tetragonal USnS (space group P4/nmm); GGA-PBEsol; compression modulus 92 GPa
trigonal SnP (space group P$\bar{3}$m1); rev-vdW-DF2; theoretical density 4.889 g/cm^3; average nearest-neighbor distance 2.586 Å; a-axis lattice constant 4.014 Å; c lattice constant 7.285 Å; mean bond length between the Sn site and its 4 nearest neighbours 2.660 Å; vs expt.: a = 4.392, c = 6.04 Å (hexagonal); SnP (hexagonal): density 4.98 g/cm³ (298 K)